Simulation summary

## CuCoHfSc [No. 216]
r2SCAN meta-GGA results
mean Bader charge on scandium atoms: 1.49 e
mean Bader charge on hafnium atoms: 1.28 e
mean Bader charge on cobalt atoms: -1.47 e
mean Bader charge on copper atoms: -1.29 e

## Fe$_7$Ti$_5$ [No. 164]
r2SCAN meta-GGA results
mean Bader charge on titanium atoms: 1.14 e
mean Bader charge on iron atoms: -0.81 e

## TiNaF$_5$ [No. 15]
r2SCAN meta-GGA results
mean Bader charge on sodium atoms: 0.92 e
mean Bader charge on titanium atoms: 2.55 e
mean Bader charge on fluorine atoms: -0.70 e

## CoTiGe [No. 189]
r2SCAN meta-GGA results
mean Bader charge on titanium atoms: 1.41 e
mean Bader charge on cobalt atoms: -0.38 e
mean Bader charge on germanium atoms: -1.03 e

## K$_2$Co(SeO$_4$)$_2$·2H$_2$O [No. 2]
r2SCAN+U results
mean Bader charge on potassium atoms: 0.89 e
mean Bader charge on cobalt atoms: 1.49 e
mean Bader charge on hydrogen atoms: 0.63 e
mean Bader charge on selenium atoms: 2.95 e
mean Bader charge on oxygen atoms: -1.17 e

## PbF4 [I4/mmm]
r2SCAN+rVV10 results
mean Bader charge on lead atoms: 2.55 e
mean Bader charge on fluorine atoms: -0.64 e

## Cs4AtBr3 [Cmmm]
r2SCAN+rVV10 results
mean Bader charge on cesium atoms: 0.82 e
mean Bader charge on astatine atoms: -0.77 e
mean Bader charge on bromine atoms: -0.84 e

## PaPdRbS$_3$ [No. 63]
r2SCAN+rVV10 results
mean Bader charge on rubidium atoms: 0.82 e
mean Bader charge on palladium atoms: -0.03 e
mean Bader charge on protactinium atoms: 2.23 e
mean Bader charge on sulfur atoms: -1.01 e

## CuTa$_5$S [No. 216]
r2SCAN meta-GGA results
mean Bader charge on tantalum atoms: 0.53 e
mean Bader charge on copper atoms: -1.02 e
mean Bader charge on sulfur atoms: -1.63 e

## Bi$_3$In$_3$Sr [No. 11]
r2SCAN+rVV10 results
mean Bader charge on strontium atoms: 1.38 e
mean Bader charge on indium atoms: 0.03 e
mean Bader charge on bismuth atoms: -0.49 e

## cubic cobalt diselenide [No. 205]
r2SCAN meta-GGA results
mean Bader charge on cobalt atoms: 0.57 e
mean Bader charge on selenium atoms: -0.28 e

## InRh$_2$Pu$_2$ [No. 127]
r2SCAN meta-GGA results
mean Bader charge on plutonium atoms: 1.23 e
mean Bader charge on rhodium atoms: -1.14 e
mean Bader charge on indium atoms: -0.19 e